First-principles data

monoclinic Ti4YN6 (C2/m)
functional: r²SCAN
D_calc: 4.94 g/cm3
decomposition energy (negative if stable): 192 meV atom⁻¹
E_coh: 6.33 eV/atom
electronic DOS g(E_F): 0.23 per eV per atom

BiIn2Te3 (Immm), interstitial Ar
functional: r2SCAN+rVV10
change in total cell magnetisation on addition of one argon atom: 0.00 Bohr magnetons

GaCsS2-mC16 (C2/c)
functional: r²SCAN
compression modulus: 16 GPa

HfCu (P4/nmm), (001) surface
functional: RPBE
remark: on (001), nearest to Cu
RPBE transition-state energy for O2 dissociation: -0.009 eV

triclinic Ba3P2Se4O4 (P-1)
functional: DD-r2SCANH with spin-orbit coupling
theoretical band-gap energy: 3.1 eV

monoclinic BaSbBr (P21/m), neutral bromine vacancy (V_Br)
functional: r2SCAN+rVV10
net moment change per monovacancy (ΔM_vac): 0.00 Bohr magnetons

ErMoF6 (Fm-3m)
functional: r2SCAN+U
shear modulus G: 36 GPa
Young's modulus: 95 GPa

cubic SnCa6O8 (Fm-3m)
functional: an estimate of Ce³⁺'s light (r2SCAN+U ΔSCF and a learned potential's force constants, scaled to measurement)
estimated Ce³⁺ 5d→4f emission energy: 2.43 eV

orthorhombic WTiTlO5F (Ima2)
functional: HSE
theoretical minimum vertical gap between the valence and conduction bands: 4.38 eV
theoretical band-gap energy (incl. SOC): 4.23 eV

hexagonal GaN, zinc-on-gallium substitution (Zn_Ga)
functional: r2SCAN, against HSE06's band edges
deepest defect transition level, from the nearer of the VBM and CBM: 0.56 eV
dopant acceptor level above the VBM: 0.56 eV

hexagonal Ti4ZnN3 (P63/mmc)
functional: r2SCANh
theoretical band-gap energy: 0.0 eV

alpha-SrSiO3 (C2/c)
functional: r2SCAN+rVV10, with faces that a learned potential relaxed and DFT didn't
nanoparticle formation energy ΔE_f at a size of 5 nm, using slab models relaxed only with a machine-learned interatomic potential: -3.197 eV/atom

Li3Sb (Fm-3m), no spin
functional: r2SCAN+rVV10
D_calc: 3.41 g/cm3
E_coh: 2.64 eV/atom
experiment: Li3Sb (β, Fm-3m): density = 3.29 g/cm³

tetragonal IrO2 (P42/mnm), neutral oxygen vacancy (V_O)
functional: the RPA on a vacancy (on r2SCAN's orbitals, as a correction to PBEsol)
O vacancy formation energy with RPA correction: 3.45 eV

chalcopyrite MgGeP2, gallium-on-germanium substitution (Ga_Ge)
functional: r2SCAN, against HSE06's band edges
donor level below the CBM: 2.00 eV
acceptor ionization energy ΔE_A from the valence band edge: 0.10 eV
deepest defect transition level, from the nearer of the VBM and CBM: 0.10 eV

rhombohedral CuGeAsS (R3m)
functional: r²SCAN
E_form of the lowest-energy stoichiometric antisite pair: 1.04 eV

orthorhombic HgAu2Eu (Cmcm), (100) slab
functional: r²SCAN
surface energy per unit area: 0.6 J/m2

orthorhombic La3GeTe2 (Immm)
functional: r2SCAN+rVV10
D_calc: 6.27 g/cm3
decomposition energy (negative if stable): 14 meV atom⁻¹
E_coh: 5.27 eV/atom
electronic DOS g(E_F): 0.36 per eV per atom

orthorhombic Zn3MgO4 (Pmc21), (010) slab
functional: r²SCAN
remark: on (010), next to O and Zn
r²SCAN co-adsorption energy of adjacent H2 fragments: -0.41 eV

orthorhombic GaFe5 (Cmmm), chlorine interstitial defect (Cl_i)
functional: r²SCAN
Cl binding energy (one added atom): -3.87 eV
ΔV_rel(Cl_i): 24.2 Å^3
change in total cell magnetisation on addition of one chlorine atom: 0.48 Bohr magnetons

CdGeN2 (Pna21)
functional: HSE06 with spin-orbit coupling where it matters, over all directions
electron band mass: 0.19 m0

orthorhombic Pd3Ti2 (Cmcm)
functional: r²SCAN
compression modulus: 171 GPa

orthorhombic Ho2Te3 (Fddd)
functional: HSE
remark: 4f levels left out
theoretical minimum vertical gap between the valence and conduction bands: 1.09 eV
theoretical band-gap energy (incl. SOC): 0.78 eV

orthorhombic SnAl4O7 (Pmn21), hydrogen interstitial defect (H_i)
functional: derived from HSE06, and from the study of a defect (r2SCAN, against HSE06's band edges)
H⁺ formation energy at the hydrogen donor level: 1.94 eV

monoclinic InCu2Se3 (Cc)
functional: r2SCAN+rVV10
D_calc: 5.85 g/cm3
decomposition energy (negative if stable): -6 meV atom⁻¹
E_coh: 3.60 eV/atom
electronic DOS g(E_F): 0.46 per eV per atom

SrAl4 (I4/mmm), interstitial N
functional: r²SCAN
remark: in a cell of 15 atoms
N binding energy (one added atom): 1.24 eV
ΔV_rel(N_i): 13.3 Å^3

monoclinic Al2Zn3Se6 (C2)
functional: HSE
theoretical band-gap energy: 3.0 eV

Sc3AsTe2 (R-3m)
functional: GGA-PBEsol
surface energy γ of the lowest-energy face in its most stable termination: 0.73 J/m2
work function ϕ of the energetically favoured termination of the easiest-to-form crystal face: 3.95 eV

tetragonal SnGa4Sb2Te (I-42m)
functional: r²SCAN
theoretical minimum vertical gap between the valence and conduction bands: 0.36 eV

Zn3BeS4 (R3m)
functional: r²SCAN
net spin moment: 0.0 μB/atom

ZnIn2SnP4 (I-4), (100) surface
functional: the study of adsorption in HSE06+D4 (starting from r2SCAN's structures)
O* adsorption energy ΔE_ads (hybrid DFT, HSE06+D4): 0.01 eV
S* adsorption energy ΔE_ads (hybrid DFT, HSE06+D4): -1.50 eV
oxygen adsorption energy minus sulfur adsorption energy using HSE06 with the D4 dispersion correction: 1.507 eV

tetragonal Pd3Mn2 (I4/mmm), (001) slab
functional: r²SCAN
workfunction: 4.6 eV